Formula  Symmetry  Theory  Remark  E_f [eV per atom]
Ge3S2BrCl  Cm  r²SCAN-L  doubtful: it includes the strain energy of another functional's geometry  -0.43
Y3MoRu4  P4/mmm  LAK  -  -0.22
AuCu2Zn  I-4m2  HSE06  -  -0.16
Hf3InN  Pm-3m  rVV10  -  -0.68